Simulation summary

Formula	Space group	System	Theory	Remark	Result
the aqueous cleavage of the Si-C bond of Si(CH3)3-CH3 (a cluster model of a low-k organosilicate) by acid hydrolysis with H3O⁺	-	3 further explicit waters, etchant at 1 mol/L, dissociative path	PBE0-D3(BJ)/SMD//B3LYP-D4	this method missed its lab check; probably too high, as the hydronium must stay beside the bond	Gibbs free energy of activation ΔG‡ at 25 °C for the greatest climb from the reactants or any previously reached minimum 149.9 kJ/mol; log10 of the reaction rate per bond in 1/s from the Eyring equation at 25 °C with 1 M etchant -13.5
acetylacetone in its enol form on bare Al(111)	-	non-dissociative adsorption, θ = 0.91 nm⁻²	r2SCAN+rVV10	this method missed its lab check	adsorption energy E_ads (negative = exothermic) -1.11 eV
titanium disilicide (TiSi₂)	Fddd, No. 70	ruthenium diffusing by the vacancy mechanism, Ti-site substitutional–vacancy pair, vacancy also on the Ti site, a shortest and c longest axis	optB86b-vdW on r2SCAN geometries	not checked against measurements	vacancy–solute binding energy, positive for attraction 0.36 eV
amorphous ternary oxide containing indium and gallium in a mole ratio of 3 to 1	-	O atom (bonded to 2 In and 1 Ga; 3.63 Å from the defect) at interstitial H (charge -1; as a hydroxyl; nearest metals In at 2.6 Å, In at 2.8 Å, In at 2.8 Å, In at 2.9 Å and Ga at 3.0 Å)	DFT-r2SCAN	not checked against measurements; a learned potential made the glass; the structure isn't a minimum in HSE06; it may ionize in a larger cell; metals trap two of the electrons, and in HSE06 such forms are almost never as stable as charge +1; includes a lasting rearrangement of the glass; without the cell's charged background, about 0.2 eV higher per unit of positive charge; with the core hole its sign may differ	O 1s binding energy shift in the initial-state approximation, relative to the O mean in the pristine film -0.13 eV; ΔE_B(O 1s, initial state) with respect to the same site in the defect-free cell -0.07 eV
Cl solute at the Σ5(310)[001] STGB in fcc Ir	-	one impurity atom per 0.94 nm²	DFT-PBEsol	only its sign in r2SCAN was checked against measurements	Rice-Wang change in work of separation per solute atom, solute left in its as-cleaved position (negative if embrittling) -3.75 eV
substitutional Ge on the W site in freestanding 2H-WS₂ monolayer	-	-	DFT-HSE06	such sites, shapes and spins missed their lab check	Bader charge on Ge (q = -1) 1.39 e; overall spin moment when the charge is -2 0.0 μB; Ge–S bond length to the nearest neighbor (q = -2) 2.40 angstrom; Bader charge on Ge (q = -2) 1.42 e
amorphous Al₂O₃ with 7.2 OH/nm²	-	reaction [C6H5S]* + MoO2Cl2 → Cl* + [C6H5S]MoO2Cl at a full inhibitor layer of benzenethiol (bound by PhSH + OH* → C6H5S* + H2O; 2.7 per nm²), less one molecule per cell,, in-plane cell area 1.11 nm², pressure of the gas 10 Pa	transition-state theory on r2SCAN+rVV10	not checked against measurements; from a constrained structure, not a true saddle; one patch of a glass that a learned potential made; the slab has a lower form; the true top may be higher; with estimated vibrations	activation energy for reaction out of the adsorbed state from the Arrhenius equation at 400 °C 0.76 eV; log10 of the attempt frequency for reaction from the adsorbed state in s⁻¹ at 400 °C 13.2; common logarithm of the forward reaction rate coefficient (per second, from the adsorbed state) at 400 °C 7.5; log10 of the reverse rate constant in s⁻¹ at 400 °C 9.4; log10 of the probability of reaction per gas-surface collision at 400 °C -0.9
HfAl₂O₅ (amorphous)	-	reaction Al-O + NH3 → Al-NH2 + H-O of one molecule with one Al-O bond, local environment of one typical 1.79 Å bond: 4 O around the attacked Al, 1 Al and 2 Hf around the leaving O, whose remaining bonds make 120° and 128° with that bond	PBE0-D3(BJ) on r2SCAN+rVV10 geometries	barely checked against measurements; a learned potential made the glass; other bonds change too; probably about 0.2 eV too low, to judge by coupled cluster on molecules; the search is unsure in glasses with a metal; the attacked bond doesn't fully break; a higher saddle may lie on the way	E(TS) − E(free molecule) − E(empty glass) 2.42 eV